At the PBEsol on r2SCAN geometries level, the extrinsic SF on (0001) in hexagonal indium phosphide (P6<sub>3</sub>mc) shows an electron potential-energy step across the fault, towards the cation face of -0.031 eV.
At the r2SCAN+rVV10 level, wurtzite Al0.75Sc0.25N with P on 2.08% of the anion sites (stress-free, one quasi-random Al36Sc12PN47 cell) (remark: this method missed its lab check) shows an ε<sub>∞</sub>,⊥ of 4.89 and an optical dielectric constant along the c-axis of 5.16.
According to LDA on r2SCAN+rVV10 geometries, the 180° domain wall on (100) in polar orthorhombic (Pca21) HfO2 (with the tetragonal pattern reversed and the polar layers in register, strained across the polar axis by +3% along a and 0% along b) (remark: not checked against measurements) has an areal energy density of the domain wall of 287.7 mJ/m² and a coherent wall-motion barrier per step with O passing through the cation plane of 33.7 mJ/m².
According to HSE06, cubic Os<sub>3</sub>Sn<sub>7</sub> (Im-3m) (r2SCAN-optimized geometry) has an average Fermi velocity of 3.98 ×10⁵ m/s.
At the PBEsol level, Sc-doped polar orthorhombic HfO<sub>2</sub> (Pca2₁) with Sc on 12.5% of cation sites and charge-compensating vacancies on 3.12% of O sites (film orientation (001), biaxial strain +2%, alloy model: one Hf<sub>28</sub>Sc<sub>4</sub>O<sub>62</sub> SQS, domain state: single, tensor axes: 1 = long axis, 3 = P direction from the fluorite reference) (remark: not checked against measurements) shows a piezoelectric coefficient e<sub>33</sub> of -1.37 C/m², a piezoelectric coefficient e<sub>31</sub> of -2.13 C/m², a piezoelectric coefficient e<sub>32</sub> of -1.32 C/m², a piezoelectric coefficient e<sub>15</sub> of -0.29 C/m² and a piezoelectric coefficient e<sub>24</sub> of 0.46 C/m².
According to ωB97M-V//ωB97X-D3(BJ) (ωB97X-V for some structures), an intermediate of the gas-phase ligand exchange MoF5 + Al(CH3)2Cl → MoClF4 + Al(CH3)2F (doublet, with both the old and the new bonds) (remark: not checked against measurements) has a ΔH(298 K) relative to separated reactants of -147.6 kJ/mol.
According to r2SCAN+rVV10, one Pt atom on a free-standing trigonal-prismatic (1H) WSe<sub>2</sub> monolayer missing two adjacent Se atoms from its upper face (remark: not checked against measurements; the path crosses beside the opening) has a penetration barrier from above, relative to the landing site of 4.42 eV and an energy barrier for penetration through the sheet from below, measured from the landing site of 1.12 eV.
According to harmonic transition-state theory on RPBE//rev-vdW-DF2, dissociation of adsorbed cyclo[CH(O)CH<sub>2</sub>CH<sub>2</sub>CHCHCH<sub>2</sub>CH<sub>2</sub>CH] into cyclo[CCH(O)CH<sub>2</sub>CH<sub>2</sub>CHCHCH<sub>2</sub>CH<sub>2</sub>]* and H* on Ir(111) has a lg(k<sub>fwd</sub>/s⁻¹) at 200 °C of 11.0, a lg(k<sub>fwd</sub>/s⁻¹) at 300 °C of 11.4, a lg(k<sub>fwd</sub>/s⁻¹) at 400 °C of 11.7 and a log₁₀(k_−1/s⁻¹), reverse step, per site with θ = 1 for each reacting adsorbate, T = 300 °C of 6.6.
According to r2SCAN+rVV10, wurtzite-structure AlN containing 8.33 at.% calcium and 8.33 at.% titanium relative to total cations ((0001) growth plane, -3% biaxial strain, disorder represented by a single quasi-random Al<sub>40</sub>Ca<sub>4</sub>Ti<sub>4</sub>N<sub>48</sub> supercell) has a V/N<sub>cation</sub> of 21.14 Å³, a c/a of 1.664, a ⟨u⟩ of 0.3756 and an average in-plane normal stress, (σ<sub>1</sub> + σ<sub>2</sub>)/2, tension positive of -12.9 GPa.
At the r2SCAN + harmonic transition-state theory level, Ge dangling bond back-bonded to two Ge and one O near the SiO<sub>2</sub>/Ge(001) interface (0.6 Å into the Ge from interface 1, total charge 0, reaction: Ge• + H2 → Ge-H + H) (remark: one path at one site in one model; the released atom ends up bonded, not free; only H's modes are counted; no tunnelling; not checked against measurements) shows a forward kinetic isotope effect, k<sub>H</sub>/k<sub>D</sub>, at 125 °C of 4.2 and a forward kinetic isotope effect, k<sub>H</sub>/k<sub>D</sub>, at 400 °C of 2.8.
At the rev-vdW-DF2//r2SCAN+rVV10 level, the reaction Hf(OtBu)4 → Hf(OtBu)3* + OtBu* (Hf(OtBu)4 = tetrakis(tert-butoxo)hafnium) at a full inhibitor layer of ethanol (bound by EtOH → C2H5O* + ½ H2; 6.7 per nm²), less one molecule per cell, on clean W(110) (1.48 nm² of surface per supercell) (remark: not checked against measurements; a higher saddle may lie on the way; an inhibitor lifts off the surface, over an unknown barrier; from a constrained structure, not a true saddle; includes a rearrangement of the surface; the inhibitors move aside, over an unknown barrier; the reference layer relaxed to a lower form) shows a transition-state energy relative to the separated reactants of 1.37 eV, a reaction barrier from the adsorbed state of 2.16 eV and a ΔE<sub>TS</sub>, inhibited minus uninhibited surface, each at its best site of 3.60 eV.
At the r2SCAN level, a substitutional Sn impurity at the Si site in β-silicon nitride (in the q = -2 charge state) shows a Si Bader charge (one atom, 3.7 Å from the defect center) of 3.07 e and a Si Bader charge (one atom, 3.8 Å from the defect center) of 3.07 e.
According to r2SCAN+rVV10, cation-anion co-doped m-HfO<sub>2</sub> (P21/c), Sc on 12.5% of cation sites, F on 6.25% of anion sites (fully relaxed, single Hf<sub>28</sub>Sc<sub>4</sub>O<sub>60</sub>F<sub>4</sub> SQS) has an average Bader charge per Sc atom of 2.14 e, an average Bader charge per Hf atom of 2.72 e, an average Bader charge per O atom of -1.36 e and an average Bader charge per F atom of -0.81 e.
At the DD-r2SCAN level, an In-vacancy complex in c-silicon (minimum-energy configuration at every charge state) shows a defect relaxation volume in charge state +1 at E<sub>F</sub> = E<sub>VBM</sub> of -11.3 Å³, a relaxation volume in charge state +1 with the Fermi level at the conduction band minimum of -14.0 Å³, a rate of change of the formation energy with equibiaxial tensile strain in (001), charge +1, Fermi level at the top of the valence band of 88 meV/%, a strain sensitivity of the defect formation energy under [110] uniaxial tensile stress, signed minimum over orientations (q = +1, Fermi level at VBM) of -1 meV/% and a max. dE_f/dε over orientations (uniaxial stress ∥ [110], tensile ε > 0, q = +1, E<sub>F</sub> = E<sub>VBM</sub>) of 84 meV/%.
According to r2SCAN+rVV10, the reaction B-C + H2O → B-OH + H-C of one molecule with one B-C bond in amorphous SiBCN with 8% H (modelled as Si28B24N54C8H10) (at one 1.6 Å bond picked as typical, with the attacked B bonded to 2 N and 1 C, and the leaving C to 4 B at angles of 108°, 118° and 119° to the bond, in the product) (remark: the glass is a bond-switching model) has a B···C separation of the attacked centre and the leaving atom of 2.56 angstrom, a d(B–O) between the attacked atom and the O from the molecule of 1.38 angstrom, an O(molecule)–H(transferred) distance of 1.98 angstrom and a distance between the leaving C and the transferred H of 1.07 angstrom.
According to ωB97M-V without VV10//ωB97X-D3(BJ), gaseous ZnCl(NSi2H6) (name: chloro(disilylamido)zinc) has a μ<sub>tot</sub> of 0.97 D.
At the HSE06 on r2SCAN+rVV10 geometries level, Ce-substituted Pbca ZrO<sub>2</sub> (antipolar orthorhombic), Ce/(all cations) = 6.25% (on a (111) polar-phase template at +2% epitaxial strain, in its own energetically favored orientation, one Zr<sub>30</sub>Ce<sub>2</sub>O<sub>64</sub> quasirandom configuration) (remark: not checked against measurements) shows an E<sub>HOMO</sub> − E<sub>HOMO</sub>(polar Pca2_1 film), anion-aligned of -0.06 eV and a CBM relative to the polar Pca21 film's CBM, anion-aligned of -0.07 eV.
According to rev-vdW-DF2, the band of the Al-F stretch of F bonded to Al (one mode per cell) on AlN(10-10), with one F on each top Al and one H on each top N (computational cell 0.9 nm² in area) (remark: not checked against measurements) has an IR intensity per cell from the dynamic dipole normal to the surface of 190 km/mol.
According to scalar-relativistic LDA, a two-atom system of uncharged N and Bi in free space (lowest electronic state found, relative to the separated-atom limit) (remark: not checked against measurements) has an interaction energy at a separation of 0.5 Å of 945.8 eV, an interaction energy at a separation of 0.6 Å of 532.6 eV and an interaction energy at a separation of 0.7 Å of 312.3 eV.
At the r2SCAN+rVV10 level, CH3 adsorbed on bare NiAl(110) (coverage 1.08 per nm², intact) (remark: this method missed its lab check) shows a binding energy to the surface (negative if bound) of -1.66 eV.
According to r2SCAN, B on Si's site next to a vacancy of O in alpha-quartz SiO2 (P3221) (charge +1, atom: O with 1 B at 1.35 Å and 1 Si at 1.60 Å, 1.4 Å from the defect) has an O Bader charge q (ground state) of -1.61 e and a shift in the QTAIM atomic charge of O from its value in the defect-free crystal of 0.01 e.
According to r2SCAN, an O atom (bonded to 2 In and 1 Ga; 3.38 Å from the defect) at an O vacancy (charge 0; the missing O was bonded to 1 In and 3 Zn; nearest metals Zn at 1.7 Å, Zn at 1.9 Å, In at 2.0 Å, Zn at 2.5 Å and Ga at 3.5 Å) in a-InGaZnO<sub>4</sub> (remark: such values missed their lab check; a learned potential made the glass; it may ionize in a larger cell; the sign means little, as η is near 1) has a ¹⁷O QCC (C_Q) of 3.49 MHz and a quadrupole asymmetry parameter η of 0.95.
At the r2SCAN+rVV10 level, a free-standing (001) slab of polar orthorhombic (Pca21) Hf<sub>0.5</sub>Zr<sub>0.5</sub>O<sub>2</sub> with 6 cation layers (polar axis along [001], Hf and Zr ordered in alternate layers, 1×2 supercell, F⁻ adsorbates (positive face) paired with substitutional F_O (negative face), 1 of each per 53 Å²) (remark: the same calculation in HSE06 missed its lab check; the k-mesh can miss a band edge) shows an ionisation energy I from bulk E<sub>v</sub> at the surface with positive bound charge of 8.08 eV and an ionisation energy from the bulk band edge (polarisation's negative face) of 8.18 eV.
According to PBEsol, anatase TiO2 with 4 interstitial H and 1 Ti vacancy in 8 formula units (most favorable arrangement found, P1 symmetry, no external stress, a ≤ b in the ideal anatase frame) (remark: the same calculation in PBEsol on the r2SCAN+rVV10 structure missed its lab check) has an electronic dielectric constant along a of 6.32, an ε<sub>∞</sub> along b of 5.94 and a c-axis electronic dielectric constant of 5.27.
According to PBE0-D3(BJ)//ωB97X-D3(BJ), gaseous FeI (name: iron monoiodide) (remark: not checked against measurements; a ground state's spin is unsure; probably a little low, as the bonds to iodine come out too short) has a vertical electron affinity of 1.62 eV.
According to r2SCAN, the CsCl-type RuSi(110) / 4 atomic planes of hcp Ru(0001) / CsCl-type RuSi(110) junction (layers bottom-up, 8:15:8 surface cells, max. strain 1.1%, close-packed directions parallel) (remark: an idealized interface) has an interlayer spacing (between the Ru and the upper RuSi) of 2.20 Å, a smallest nearest-neighbour Ru–Si separation between ruthenium and the upper RuSi crystal of 2.43 angstrom and a shortest Ru-Ru distance (between the Ru and the upper RuSi) of 2.66 Å.
According to ωB97M-V//r2SCAN+rVV10, the reaction O-H* + MoO2Cl2 → O-MoO2Cl* + HCl at a full inhibitor layer of acetic acid (bound by AcOH + OH* → C2H3O2* + H2O; 3.9 per nm²), less one molecule per cell, on amorphous Ta<sub>2</sub>O<sub>5</sub> with 4.7 OH/nm² (1.27 nm² of surface per supercell) (remark: not checked against measurements; from a constrained structure, not a true saddle; one patch of a glass that a learned potential made; the slab has a lower form) has a transition-state energy relative to the separated reactants of -0.37 eV, a reaction barrier from the adsorbed state of 1.44 eV and a ΔE<sub>TS</sub>, inhibited minus uninhibited surface, each at its best site of 0.74 eV.
At the transition-state theory on HSE06-D3(BJ)//r2SCAN+rVV10 level, the reaction O-H* + TaCl5 → O-TaCl4* + HCl (first ligand exchange) on α-Al<sub>2</sub>O<sub>3</sub>(0001), hydroxylated, 15.3 bridging OH groups/nm² (slab model with a 1.37 nm² lateral cell) (remark: r2SCAN+rVV10 missed its lab check on barriers; a lower path may exist) shows a log10(k/s⁻¹) from an intermediate at 100 °C of 2.6, a log10(k/s⁻¹) from an intermediate at 200 °C of 4.9, a log10(k/s⁻¹) from an intermediate at 300 °C of 6.4 and a log10(k/s⁻¹) from an intermediate at 400 °C of 7.4.
At the optB88-vdW//r2SCAN+rVV10 level, MoO2Cl2 adsorbed on a full inhibitor layer of butylphosphonic acid (bound by BuPO3H2 + OH* → PC4H10O3* + H2O; 3.4 per nm²), less one molecule per cell, on amorphous TiO<sub>2</sub> with 4.1 OH/nm² (1.46 nm² of surface per supercell) (remark: not checked against measurements; one patch of a glass that a learned potential made; the reference layer relaxed to a lower form) shows an adsorption energy of the intact molecule, negative when bound of -0.90 eV.
According to binary-encounter-Bethe (BEB) theory on Hartree-Fock orbitals with an ωB97M-V threshold, gaseous In(vinyl)2 (name: divinylindium) (remark: not checked against measurements) has a total electron impact ionisation cross-section at 50 eV of 13.6 Å², a total electron impact ionisation cross-section at 70 eV of 14.2 Å², a total electron impact ionisation cross-section at 100 eV of 13.7 Å², a total electron impact ionisation cross-section at 200 eV of 10.9 Å², a total electron impact ionisation cross-section at 500 eV of 6.48 Å² and a total electron impact ionisation cross-section at 1000 eV of 3.97 Å².
According to B2GP-PLYP-D3(BJ)//ωB97X-D3(BJ), gaseous IrOBr (name: bromooxoiridium) (remark: not checked against measurements) has a VIE of 9.76 eV and a vertical electron affinity of 2.23 eV.
At the r2SCAN level, Si<sub>3</sub>Ge:Al (P-4m2, 12.5% of Ge sites, [Al] = 1.5×10²¹ cm⁻³) (periodically doped ordered alloy, neutral impurities, r2SCAN cell parameters from before doping, excluding SOC) (remark: not checked against measurements) shows a hole Fermi energy E<sub>v</sub> − E<sub>F</sub> of the undoped host at equal hole density in the rigid-band approximation of 0.430 eV and a rigid-band density of states at the Fermi level of the undoped host at the same hole concentration of 5.9e+21 per eV per cm³.